Simulation summary

cubic SrSiO3 (Pm-3m, No. 221), (001)-plane biaxial strain: -1.5% by rSCAN => energy relative to the unstrained structure 5.576 meV atom⁻¹, average in-plane stress (σxx + σyy)/2 (tensile > 0) -5.957 GPa
BaCaRh4In2 (P2/m), +3.6% biaxial strain in the (001) plane by r²SCAN => mean atomic volume 25.4 A^3/atom
triclinic niobium vanadium oxide (Nb3VO10) (P1, No. 1), (001)-plane biaxial strain: -0.8% by r²SCAN => mean atomic volume 11.5 A^3/atom
triclinic N (P-1, No. 2) by vdW-DF-cx (remark: doubtful) => orientationally averaged effective hole mass (harmonic average) 5.385 m_e
MgNbRh2 (Fm-3m) by AM05 => mean atomic volume 15.1 A^3/atom
tetragonal Sc2RuNi intermetallic (P4/mmm, No. 123) by LDA => mean density of states in a window of roughly ±0.2 eV centred on EF 0.371 states/eV per atom, mean Fermi velocity ⟨vF⟩ 4.137 10⁵ m/s
tetragonal CaAuZn2Ga intermetallic (I4mm, No. 107), keeping the SrAuZn2Ga lattice by HSE06 => mean density of states in a window of roughly ±0.2 eV centred on EF 0.406 states/eV per atom
tetragonal FeRh2In3 intermetallic (P4/mmm, No. 123) by optB86b-vdW (remark: not the ground state) => mean atomic volume 16.4 A^3/atom
trigonal Co2PtNi3 intermetallic (P3m1, No. 156), -3.6% (0001) biaxial strain, out-of-plane dimension fixed by TASK => net spin moment 1.03 Bohr magnetons per atom
hexagonal Ti2PtPdGa2 intermetallic (P-6m2, No. 187) by LDA => mean density of states in a window of roughly ±0.2 eV centred on EF 0.646 states/eV per atom
hexagonal PtAg3 intermetallic (P6_3/mmc, No. 194), relaxed from Cmcm by PBEsol => polycrystalline transverse sound velocity 1.613 km/s, elastic Debye temperature θD 208.1 K
ZrNbVN3 (Imm2), -1.6% biaxial strain in the (001) plane by PBEsol => calculated electronic band gap 0.00 eV
Ir5CoAl4 (P4/mmm) by PBEsol+DMFT => long-time d-shell moment in the paramagnet (maximum over sites) 1.826 μB, max. instantaneous d moment 2.014 μB
FeCo4Pd (P6/mmm) by mBEEF (remark: doubtful: it includes the strain energy of another functional's geometry) => ΔEf -0.04 eV atom⁻¹
Ca3Lu3As2PS3 (Cm) by HSE06 => calculated smallest direct gap 1.917 eV, orientationally averaged effective hole mass (harmonic average) 0.352 m_e
monoclinic Ca3La6BC2Sn3 (C2/m, No. 12) by MS1 => mean density of states in a window of roughly ±0.4 eV centred on EF 0.436 states/eV per atom
trigonal Ca2TeCl2 (P-3m1, No. 164) by r²SCAN+D3(BJ) => c33 44.46 GPa, c44 33.18 GPa, ν (Hill average) 0.306, polycrystalline P-wave velocity 4.449 km/s, polycrystalline transverse sound velocity 2.350 km/s, elastic Debye temperature θD 258.7 K
rhombohedral La2GeBr2 (R-3m, No. 166), keeping the La2SnBr2 lattice by DD-r²SCANH => calculated electronic band gap 1.35 eV
trigonal ordered HgS0.125Se0.875 (P3m1, No. 156) by Stillinger-Weber (force field) => K0 53 GPa
orthorhombic GaIn2B2P4N (Imm2, No. 44) by r²SCAN => ΔEf -0.12 eV atom⁻¹
trigonal Ta2Mo2S7Te (P3m1, No. 156), ε_[1-100] = +0.5%, uniaxial by r²SCAN+D3(BJ) => lattice constant a 3.302 Å, lattice parameter c 24.97 Å, density 6.401 g cm⁻³, mean NN distance 2.463 Å, minimum first-shell distance around Mo 2.405 Å, d_max from Mo to its first coordination shell 2.705 Å
trigonal Sn2PtS3Se3 (P3m1, No. 156), ε_[1-100] = +1%, uniaxial by r²SCAN+rVV10 => calculated electronic band gap 0.49 eV
trigonal tin lead sulfide (SnPb2S3) (P-3m1, No. 164) by MACE-MPA-0 (machine-learned potential) => K0 51 GPa
MoRuCo (P21/m) by r²SCAN => mean density of states in a window of roughly ±0.2 eV centred on EF 1.030 states/eV per atom